Simulation summary

LiNb2O5 [P21/c] / r2SCANh / formation energy -2.71 eV/atom
Y5SeS5 [C2/m] / DFT (r2SCAN) / formation energy -2.30 eV/atom
ordered Ta0.5Nb0.5O2 [P21] / DFT (r2SCAN) / formation energy -2.83 eV/atom
WTe3O12 [R-3] / r2SCAN+rVV10 / formation energy -1.36 eV/atom
Ti2FeRu2Rh3B2 [Pbam] / DFT (r2SCAN) / formation energy -0.62 eV/atom
LiCr2Mo3O12 [P-1] / r2SCAN+U / formation energy -2.08 eV/atom
Sm6OsO12 [R-3] / DFT (r2SCAN) / formation energy -3.23 eV/atom
RbLi6NbO6 [R-3m] / hybrid DFT (HSE06) / formation energy -2.20 eV/atom